DFT results

LDA predicts that the cubic CuSn₂(111) surface in Fm3̄m, No. 225 (film thickness 11.1 Å) has a workfunction of 4.32 eV.

PBEsol gives the (10-10) surface of delafossite AgInO2 in R-3m (4.7 Å film) a workfunction of 5.48 eV.

BLYP gives the monoclinic Hf₂MgS₄(110) surface in C2/m, No. 12 (film thickness 10.2 Å) a workfunction of 3.88 eV.

r2SCAN+rVV10 predicts that the (101) surface of CoSn2 in I4/mcm (8.2 Å film) has a workfunction of 4.44 eV.

optB88-vdW predicts that the hexagonal GaMg₂Ru(101̄0) surface in P6₃/mmc, No. 194 (film thickness 14.9 Å) has a workfunction of 3.84 eV.

PBEsol predicts that a (001)-oriented film of CoGe₂La (thickness ~8 Å, Cu replacing the outermost Co atoms) has a workfunction of 3.88 eV.

rev-vdW-DF2 gives the monoclinic MoNb₂W₈(100) surface in C2/m, No. 12 (film thickness 15.6 Å) a workfunction of 4.13 eV.

LDA gives the (100) surface of BaSr2CaSb2O in I4mm (7.4 Å film) a workfunction of 2.40 eV.